r2SCAN run on tetragonal ordered TiIn0.2Al0.8 in P4/mmm finished: magnetization M = 0.00 μB per atom
r2SCAN run on orthorhombic AlAgSeS in I2_12_12_1 finished: magnetization M = 0.00 μB per atom
r2SCAN run on tetragonal Sr2MgIrO6 (strontium magnesium iridium oxide) in I4/m finished: magnetization M = 0.00 μB per atom
r2SCAN+rVV10 run on SrZnSbF in P4/nmm finished: magnetization M = 0.00 μB per atom
r2SCANh run on tetragonal SrBi2Ta2O9 (strontium bismuth tantalum oxide) in I4/mmm finished: magnetization M = 0.00 μB per atom
r2SCAN run on tetragonal Ce4MgN5 (cerium magnesium nitride) in I4/m finished: magnetization M = 0.25 μB per atom
r2SCAN run on Th3Cd2C in P4132 finished: magnetization M = 0.00 μB per atom
r2SCAN run on rhombohedral Ta2Ga4C5 (tantalum gallium carbide) in R-3m finished: magnetization M = 0.00 μB per atom